DFT results

[r2SCAN on HSE06 geometries] β-Si₃N₄, hydrogen at an interstitial site adjacent to a boron substitutional on silicon, charge -1, spin 1/2, about C1 symmetry, nucleus: Si with 4 N at 1.73 to 1.76 Å, 2.57 Å from the atom with the most spin (remark: this charge is never the stable one): local spin population from Voronoi analysis = -0.003 electrons
[DD-PBE0 on HSE06 geometries] diamond cubic Si, nickel at an interstitial site adjacent to a substitutional aluminum impurity, charge 0, spin 1/2, about Cs symmetry, nucleus: Si with 4 Si at 2.34 to 2.36 Å, 4.51 Å from the atom with the most spin, mean of 2 alike: local spin population from Voronoi analysis = 0.022 electrons
[DD-PBE0 on HSE06 geometries] 4H-SiC (P63mc), As on Si's site next to interstitial N, 4H polytype, charge +1, spin 1/2, on the quasi-cubic site of Si, about C1 symmetry, nucleus: Si with 4 C at 1.80 to 1.88 Å, 1.8 Å from the atom with the most spin: local spin population from Voronoi analysis = 0.007 electrons
[HSE06] α-quartz SiO₂, phosphorus substitutional on oxygen, charge +1, spin 1, about C1 symmetry, nucleus: Si with 3 O at 1.58 to 1.60 Å and 1 P at 2.21 Å, 2.21 Å from the atom with the most spin (remark: the ground state is unsure): local spin population from Voronoi analysis = 0.048 electrons, Ns↑ − Ns↓ in the atom's PAW sphere = 0.001 electrons, p-projected spin magnetization within the atom's PAW sphere = 0.004 electrons, integrated d spin density inside the atomic PAW sphere = 0.006 electrons
[PBEsol on HSE06 geometries] monoclinic HfO₂ (P2₁/c), molybdenum at an interstitial site, charge -1, spin 1/2, about C1 symmetry, nucleus: Hf with 7 O at 2.12 to 2.27 Å and 1 Mo at 2.53 Å, 2.53 Å from the atom with the most spin: local spin population from Voronoi analysis = -0.004 electrons
[HSE06] monoclinic ZrO2 (P21/c), vacancy of O, charge -1, spin 1/2, on the O site with 4 Zr at a mean 2.21 Å, about C1 symmetry, nucleus: Zr with 6 O at 2.11 to 2.22 Å, 3.31 Å from the atom with the most spin: local spin population from Voronoi analysis = 0.187 electrons, Ns↑ − Ns↓ in the atom's PAW sphere = 0.013 electrons, p-projected spin magnetization within the atom's PAW sphere = 0.001 electrons, integrated d spin density inside the atomic PAW sphere = 0.113 electrons, f component of the site's PAW-sphere spin magnetisation = 0.001 electrons
[r2SCAN on HSE06 geometries] zinc-blende GaAs (F-43m), interstitial C, charge +1, spin 1/2, about C2v symmetry, nucleus: Ga with 4 As at 2.44 to 2.45 Å, 6.21 Å from the atom with the most spin, mean of 2 alike: local spin population from Voronoi analysis = 0.001 electrons